Computed values

film of Hf0.5Zr0.5O2 on SiO2-covered Si(001), Zr atom (bonded to 6 O at 1.94 to 2.64 Å; 4.2 Å from the defect's centre; 4.7 Å into the amorphous Hf0.5Zr0.5O2 from the SiO2/Hf0.5Zr0.5O2 interface nearest the channel's upper face) at interstitial H (charge +1; 1.4 Å into the amorphous Hf0.5Zr0.5O2 from the SiO2/Hf0.5Zr0.5O2 interface nearest the channel's lower face) in a stack; HSE06 hybrid DFT (remark: one small model of the interface); intrinsic-atomic-orbital (IAO) charge of Zr (ground state) 1.61 e
amorphous ZrO2 on amorphous Al2O3, Zr atom (bonded to 6 O at 2.04 to 2.35 Å; 2.3 Å from the defect's centre; 4.2 Å into the amorphous ZrO2 from the interface) at an O vacancy (charge 0; 5.6 Å into the amorphous ZrO2 from the interface) in a stack; HSE06 hybrid DFT (remark: one small model of the interface); intrinsic-atomic-orbital (IAO) charge of Zr (ground state) 1.28 e
film of ZrO2 on SiO2-covered Si(001), Zr atom (bonded to 5 O at 1.98 to 2.20 Å; 8.6 Å from the defect's centre; 0.7 Å into the amorphous SiO2 from the SiO2/ZrO2 interface nearest the channel's upper face) at interstitial H (charge +1; 0.9 Å into the Si from the Si/SiO2 interface at the channel's upper face) in a stack; HSE06 hybrid DFT (remark: one small model of the interface); intrinsic-atomic-orbital (IAO) charge of Zr (ground state) 1.73 e